First-principles data

| Crystal | Space group | System | Method | Remark | Net spin moment of the cell [μB] | Largest spin moment on one atom [μB] |
|---|---|---|---|---|---|---|
| rock-salt lead(II) telluride | Fm-3m, #225 | niobium replacing lead, site fraction 1/16 | GGA-PBEsol | doubtful: the moment doesn't fit the electron count, so bands are partly filled on this k-mesh | 2.687 | 1.757 |
| rhombohedral CrS6Sc3 | R-3, #148 | bromine replacing sulfur, with 16.7% bromine | TASK | - | 4 | 3.525 |
| sillimanite (Al2O5Si) | Pnma, #62 | carbon replacing oxygen (next to 1 Al and 1 Si), site fraction 1/20 | BEEF-vdW | - | 2 | 0.817 |
| Hg3Zn12S3As2Se10 | Cm | middle pair | r2SCAN+D4 | doubtful | 0.367 | 0.067 |
| berndtite (tin(IV) sulfide) | P-3m1, #164 | silver replacing tin, site fraction 1/9 | r²SCAN | - | 1 | 0.195 |
| Mg2SiTe4 | I-42m | As substituting for Te, 1 in 20 | WC | - | 1 | 0.689 |
| ZnCrPO5 | P-1 | neutral Li interstitial, 32-atom cell | r²SCAN | doubtful: the moment doesn't fit the electron count, so bands are partly filled on this k-mesh | 0.798 | 2.960 |
| triclinic Ca4N4Ti | P-1, #2 | scandium replacing titanium, site fraction 1/4 | r2SCAN+rVV10 | - | 0.978 | 0.160 |
| monoclinic CoO7P2 | C2, #5 | nitrogen replacing oxygen (site 1 of 4), site fraction 1/21 | r²SCAN | doubtful | 2 | 0.715 |
| cubic F6Fr2RbSc | Fm-3m, #225 | titanium replacing scandium, site fraction 1/4 | r²SCAN | - | 0.998 | 0.905 |
| delafossite copper indium oxide | R-3m, #166 | niobium replacing indium, with 25% niobium | DSH | doubtful: the moment doesn't fit the electron count, so bands are partly filled on this k-mesh | 1.778 | 1.141 |
| CaV2O6 | C2/m | Ta substituting for Ca, 16.7% Ta | GGA-PBEsol | - | 3 | 0.512 |
| rhombohedral Cl6Na2ScTl | R3, #146 | neutral scandium on the thallium site, simulation box of 40 atoms | r2SCAN+rVV10 | - | 2 | 0.684 |
| tetragonal Na4NpO5 | I4/m, #87 | neutral vacancy on the oxygen sublattice (6-fold site), simulation box of 30 atoms | GGA-PBEsol | - | 3 | 0.958 |
| yavapaiite-type BaO8P2Zr | - | chlorine replacing oxygen (site 2 of 3), site fraction 1/32 | optB86b-vdW | - | 0.999 | 0.311 |
| monoclinic ordered Ba0.25Sr0.5Ca0.25Se | P2/m, #10 | antimony replacing selenium (next to 2 Ba, 1 Ca and 3 Sr), site fraction 1/16 | HSE | - | 1 | 0.526 |